DFT results

Ga3Al2P4Sb (R3m) by GGA-PBEsol => shear modulus (Hill average) 41.12 GPa, Young's modulus (Hill average) 104.3 GPa, elastic constant C11 133.8 GPa, elastic constant C12 47.71 GPa, elastic constant C13 39.53 GPa, elastic constant C33 152.6 GPa
TiSi$_4$C$_5$ (No. 82), biaxial ε$_∥$ = +2.4%, (001) plane by GFN1-xTB (tight binding) => volume 11.6 Å³ per atom